Pb5SnS5Te in P3m1, -1% biaxial strain in the (0001) plane by HSE06 -> theoretical energy band gap 0.3 eV